Task: estimate the LDA result for PtSe<sub>4</sub> (P2<sub>1</sub>/c).
Answer: density of states within about 0.2 eV of the Fermi level 0.336 states/eV per atom

Task: estimate the r2SCAN result for Te on the Se site (next to 1 Cd and 3 Hg) in ordered Cd<sub>0.875</sub>Hg<sub>0.125</sub>S<sub>0.75</sub>Se<sub>0.25</sub> (P3m1) (1 in 6).
Answer: lattice constant a 4.221 Å, lattice constant c 27.51 Å, mean distance from the doped site to its 4 nearest neighbours 2.781 Å and change in volume per atom 0.847 %

Q: What does PBEsol give for the (11-20) surface of CeAl2Ge2 (P-3m1) (8.5 Å film)?
A: The surface energy is 1.08 J/m2.

Q: What does BLYP give for neutral interstitial H in AlCuF<sub>6</sub> (R-3) (32-atom cell, from the pure elements)?
A: The defect formation energy is -2.06 eV.

Q: What does PBEsol give for a (10-10)-oriented MAX-phase CGaTi<sub>2</sub> surface (10.5 Å film)?
A: The work function is 3.81 eV.

Q: What does PBEsol give for Ba<sub>3</sub>O<sub>9</sub>ScTi<sub>2</sub> (P-3m1)?
A: The lattice constant a is 5.698 Å and the lattice constant c is 6.985 Å.

Task: estimate the LDA result for the (010) surface of KCl2 (C2/m) (4.3 Å film).
Answer: electron affinity 3.63 eV

Task: estimate the TASK result for a neutral vacant Ta site in BaO<sub>6</sub>Ta<sub>2</sub> (P4/mmm) (36-atom cell).
Answer: net spin moment of the cell 5 μB and largest spin moment on one atom 1.427 μB